{"formula": "Bi14Te13S8", "sg": "R3", "case": "(0001) surface", "xc": "r2SCAN+rVV10", "semilocal ionisation energy [eV]": 4.87, "semilocal electron affinity [eV]": 4.52}